crystal  symmetry  system  method  shortest distance from Si to the nearest Si [Å]  shortest distance from Si to the nearest Co [Å]  shortest distance from Co to the nearest Co [Å]
Co2Si  #62  random substitution of silicon by cobalt, defect concentration 19% on the Si sublattice, 6.2 per 100 sites overall, FM starting configuration  PBEsol  2.97  2.25  2.29